Simulation summary

| Formula | Space group | Case | Functional | Remark | E_vac − E_CBM [eV] |
|---|---|---|---|---|---|
| (100) Y2Sc5N7 surface | C2/m | 10.2 Å film | HISS+SOC | - | 1.58 |
| (100) ordered GaP0.2As0.8 surface | Imm2 | 7.9 Å film | PBEsol | - | 4.06 |
| HgBiAs | P3m1 | (11-20) surface, 10.2 Å film | HISS+SOC | doubtful: this k-mesh is coarse for a metal | 4.02 |
| (10-11) CaZn2Sb2 surface | P-3m1 | 10.2 Å film | PBEsol | - | 3.70 |
| Sn2S3Se | - | Bi substituting for Se in a sheet, 1 in 6 | HISS | doubtful | 5.80 |
| Mg2Pb3S3Se2 | R-3m | (11-20) surface, 4.0 Å film | r2SCAN | - | 2.79 |
| HfTiS4 | C2/m | sheet, 2 layers | LDA | - | 5.91 |
| SiSn | P-3m1 | (10-10) surface, 3.7 Å film, hydrogen-capped | PBEsol | - | 3.35 |
| MgPbF6 | R-3 | (11-20) surface, 5.3 Å film | r2SCAN+SOC | - | 6.49 |
| (10-10) Pb2CdSTe2 surface | P-3m1 | 11.3 Å film | r2SCAN+rVV10 | - | 4.21 |
| (001) IrAsTe surface | P2_13 | 6.2 Å film | mBEEF | - | 4.68 |
| (010) B3NPAs surface | Cm | 5.9 Å film | r2SCAN | - | 4.16 |
| (10-11) In2Te3 surface | R-3c | 6.1 Å film | rMS-RPBEl | - | 4.42 |
| (001) K2NiF4-type K2ZnF4 surface | - | 13.0 Å film | HISS | - | 0.51 |
| (100) Cs2AgAuCl2Br4 surface | I4/mmm | 7.5 Å film | PBEsol | - | 4.97 |
| (001) CaPbO3 surface | Pnma | 11.3 Å film | r2SCAN | - | 5.23 |
| SbSeO | C2 | sheet, 2 layers | HLE17 | - | 4.63 |
| (11-20) CdTiTeO6 surface | P312 | 10.3 Å film | HSEsol | - | 4.97 |
| BaAgSbSe3 | P21/m | (010) surface, 10.6 Å film | HSE06 | - | 3.28 |
| Y2CI2 | P-3m1 | atomically thin sheet, 2 layers | HSE12s+SOC | - | 4.50 |
| AuRhO2 | P63/mmc | (10-10) surface, 10.6 Å film | HISS+SOC | - | 4.03 |
| (100) ordered GaAs0.8Sb0.2 surface | I-4 | 13.6 Å film | r2SCAN+D3(BJ)-ATM | - | 3.64 |
| (10-10) AcOH surface | R-3m | 6.0 Å film | r2SCAN | - | 1.96 |
| PdSnSe4 | - | atomically thin sheet | PBEsol | - | 5.06 |
| RbSb | P212121 | (001) surface, 19.1 Å film | optB86b-vdW | - | 1.68 |
| (11-20) GaAl2N2P surface | P3m1 | 10.0 Å film | HISS | - | 3.58 |
| CdHgZn2Te4 | Cm | (010) surface, 6.6 Å film | HSE12 | - | 3.27 |
| Ta2WMoO11 | R3m | sheet, 2 layers | rVV10 | doubtful | 6.26 |
| Ge3O4 | - | (010)-oriented film, about 12 Å thick, with S for the outermost O | vdW-DF-C09 | - | 3.98 |
| (110) CsSnS3 surface | P-1 | 14.4 Å film | HISS | - | 2.78 |
| (100) RbMgSb surface | P4/nmm | 12.1 Å film | r2SCAN+D3(BJ) | - | 2.35 |
| (100) Sr2Sb surface | I4/mmm | 4.9 Å film | HSE03 | - | 2.14 |